Calculated properties

crystal & symmetry & system & functional & result & observed \\
\hline
Mn2TiSi & Fm-3m & double counting: fixed, bands: r2scan, kelvin: 600 & r²SCAN+DMFT at 600 K with a fixed double counting, paramagnetic & DMFT-calculated electronic gap of the paramagnet 0.0 eV; largest screened local moment along one axis from paramagnetic DMFT 0.67 μ_B; maximum instantaneous local moment along a single axis (DMFT) 1.96 μ_B & - \\
HfTi$_{4}$N & #15 & - & PBEsol+DMFT at 600 K with a fixed double counting, paramagnetic & DMFT-calculated electronic gap of the paramagnet 0.0 eV; mass enhancement m*/m from DFT+DMFT 1.20; Sommerfeld parameter γ per f.u. in dynamical mean-field theory (DMFT) 12.5 mJ/(mol K²); maximum instantaneous local moment along a single axis (DMFT) 1.62 μ_B; largest screened local moment along one axis from paramagnetic DMFT 0.14 μ_B & - \\
pyrite-type nickel disulfide & - & double counting: fixed, bands: r2scan, kelvin: 600 & r²SCAN+DMFT at 600 K with a fixed double counting, paramagnetic & DMFT-calculated electronic gap of the paramagnet 0.0 eV & NiS2 (vaesite, Pa-3): band gap = 0.3 eV (300 K, approximate value) \\
CrB-type YCo & - & double counting: fixed, bands: r2scan, kelvin: 600 & r²SCAN+DMFT at 600 K with a fixed double counting, paramagnetic & DMFT-calculated electronic gap of the paramagnet 0.0 eV; mass enhancement m*/m from DFT+DMFT 1.32; Sommerfeld parameter γ per f.u. in dynamical mean-field theory (DMFT) 5.6 mJ/(mol K²); largest screened local moment along one axis from paramagnetic DMFT 0.20 μ_B; maximum instantaneous local moment along a single axis (DMFT) 1.42 μ_B & - \\
MgVO$_{3}$ & #74 & double counting: following, bands: r2scan, kelvin: 600 & r²SCAN+DMFT at 600 K with no U on the anions, paramagnetic & DMFT-calculated electronic gap of the paramagnet 1.2 eV; largest screened local moment along one axis from paramagnetic DMFT 1.01 μ_B; maximum instantaneous local moment along a single axis (DMFT) 1.65 μ_B & - \\
TiCo$_{3}$ & #139 & double counting: fixed, bands: r2scan, kelvin: 600 & r²SCAN+DMFT at 600 K with a fixed double counting, paramagnetic & DMFT-calculated electronic gap of the paramagnet 0.0 eV; largest screened local moment along one axis from paramagnetic DMFT 0.40 μ_B & - \\
Fe$_{11}$Co$_{5}$ & #221 & double counting: fixed, bands: r2scan, kelvin: 600 & r²SCAN+DMFT at 600 K with a fixed double counting, paramagnetic & DMFT-calculated electronic gap of the paramagnet 0.0 eV; largest screened local moment along one axis from paramagnetic DMFT 2.16 μ_B; maximum instantaneous local moment along a single axis (DMFT) 2.52 μ_B & - \\
Y$_{9}$Fe$_{4}$Ni$_{2}$ & #2 & double counting: fixed, bands: r2scan, kelvin: 600 & r²SCAN+DMFT at 600 K with a fixed double counting, paramagnetic & DMFT-calculated electronic gap of the paramagnet 0.0 eV; largest screened local moment along one axis from paramagnetic DMFT 0.99 μ_B; maximum instantaneous local moment along a single axis (DMFT) 2.03 μ_B & - \\
CaFe$_{2}$N$_{3}$ & #36 & double counting: following, bands: pbesol, kelvin: 600 & PBEsol+DMFT at 600 K, paramagnetic & DMFT-calculated electronic gap of the paramagnet 0.0 eV; DMFT local moment m$_{loc}$ on long timescales 3.53 μ_B; equal-time local moment from DMFT 3.73 μ_B & - \\
Ti$_{2}$VRu$_{6}$Ge$_{3}$ & #139 & double counting: fixed, bands: r2scan, kelvin: 600 & r²SCAN+DMFT at 600 K with a fixed double counting, paramagnetic & DMFT-calculated electronic gap of the paramagnet 0.0 eV; largest screened local moment along one axis from paramagnetic DMFT 0.91 μ_B; maximum instantaneous local moment along a single axis (DMFT) 1.92 μ_B & - \\
Zr$_{3}$Pd$_{4}$As$_{4}$ & #6 & - & r²SCAN+DMFT at 600 K with a fixed double counting, paramagnetic & DMFT-calculated electronic gap of the paramagnet 0.0 eV; mass enhancement m*/m from DFT+DMFT 1.01; Sommerfeld parameter γ per f.u. in dynamical mean-field theory (DMFT) 2.3 mJ/(mol K²); maximum instantaneous local moment along a single axis (DMFT) 0.75 μ_B; largest screened local moment along one axis from paramagnetic DMFT 0.02 μ_B & - \\
Cr$_{3}$TeSe$_{2}$ & #63 & double counting: following, bands: pbesol, kelvin: 600 & PBEsol+DMFT at 600 K, paramagnetic & DMFT-calculated electronic gap of the paramagnet 0.0 eV; largest screened local moment along one axis from paramagnetic DMFT 4.24 μ_B; maximum instantaneous local moment along a single axis (DMFT) 4.34 μ_B & - \\